Simulation summary

Compound & Case & Functional & Ionisation energy [eV] \\
\hline
Ge$_3$C & slab model of the (11$\bar{2}$0) surface, about 7 Å thick & PW91 & 4.13 \\